First-principles data

At the r2SCAN+rVV10 level, RuFeIrSi [F-43m, #216] (remark: doubtful: it includes the strain energy of another functional's geometry) shows a formation energy of -0.44 eV/atom.
According to PET-MAD-S 1.6 (machine-learned potential), the (10-10) surface of Pt [P63/mmc] (9.5 Å film) has a surface energy of 1.36 J/m2. In the lab, Pt (Fm-3m) shows a mean surface energy of 2.28 J/m² (polycrystal).
At the r2SCAN+SOC level, LaAu2Ge2 [P4/nmm, #129] shows a density of states within about 0.4 eV of the Fermi level of 0.332 states/eV per atom.
At the DFT-PBEsol level, the (1 1 0) surface of Ni4ZnAl3 [P4/mmm, #123] (slab thickness = 6.1 Å) shows a work function of 4.83 eV.
At the PET-OMAD-S (machine-learned potential) level, a neutral Nb-on-Mo antisite (next to 6 Nb and 2 Ti) in TiNb5Mo6 [Immm] (24-atom cell, from the pure elements) shows a formation energy of 0.25 eV.
At the EAM (force field) level, the (0 1 0) surface of CoPt3Ni3 [Imm2, #44] (slab thickness = 7.2 Å) shows a surface energy of 2.33 J/m2.
At the vdW-DF3-opt1 level, the (10-10) surface of VMoP2 [P-3m1] (10.9 Å film) shows a density of states within about 0.2 eV of the Fermi level of 0.667 states/eV per atom.
At the r2SCAN+rVV10 level, substitutional Ge on the Al site in AlVO4 (aluminum vanadate) [F-43m, #216] (1 out of 8) (remark: doubtful: it includes the strain energy of another functional's geometry) shows a substitution energy of 5.33 eV.
According to r2SCAN+rVV10, the (11-20) surface of K2MgCoH6 [P-3m1, #164] (slab thickness = 11.5 Å) has a density of states within about 0.2 eV of the Fermi level of 0.302 states/eV per atom.
At the DFT-HSE06 level, the neutral Al vacancy (6-fold site) in Sr5Al5Sn [P-6m2, #187] (44-atom host supercell) shows a density of states within about 0.4 eV of the Fermi level of 0.269 states/eV per atom.
At the MVS level, the (1 0 0) surface of Rh2AsBi [P21/c, #14] (slab thickness = 7.6 Å) shows a work function of 4.44 eV.
According to r2SCAN+rVV10, an ultrathin sheet of TlCuSe [P4/nmm, #129] (2 ML) has a cleavage energy of 0.44 J/m2.